Compound	Space group	System	Method	Mean IS (vs. InSb) [mm/s]
Sr2Cu4AgSb3	#115	antimony-121 Mössbauer spectra	r²SCAN	1.50